Simulation summary

When a (110)-oriented cubic palladium diarsenide surface in No. 205 is calculated with DFT (r2SCAN), the vacuum work function is 4.77 eV.

We ran r2SCAN+rVV10 on monoclinic Yb3IrC4 in No. 12 and found that its rigidity modulus is 42 GPa and its Young modulus is 110 GPa.

We ran hybrid DFT (HSE06) on triclinic Ba7Cu8IrSi16O48 in No. 1 (remark: the magnetic order is undecided) and found that its magnetic moment per atom is 0.01 μB per atom.

We ran DFT (r2SCAN) on orthorhombic calcium thorium phosphate in No. 62 and found that its atomic volume is 13.1 Å^3/atom.

When RuPdSi2 in Pmma is calculated with DFT (PBEsol), the heat of formation is -0.49 eV per atom.

We ran DFT (r2SCAN) on the (100) surface of Ga3AlSbAs3 in Pmm2 and found that its surface formation energy is 0.68 J/m^2.

When monoclinic Li3GdI6 in No. 12 is calculated with DFT (r2SCAN), the bulk elastic modulus is 13 GPa.

We ran the study of doping limits (r2SCAN+rVV10, against HSE06's band edges) on rhombohedral Ba2TeS in No. 166 and found that its p-type Fermi level limit above E_v is -0.31 eV, its n-type pinning energy below the CBM is -1.53 eV and its higher of the two doping limits, each measured into the gap from its band edge is -0.31 eV.